First-principles data

compound & space group & system & theory & density of states within about 0.4 eV of the Fermi level [states/eV per atom] \\
\hline
Ga2ZnTi5 & C2/m & Al_{Zn} defect, site fraction 1/4 & PBEsol & 0.952 \\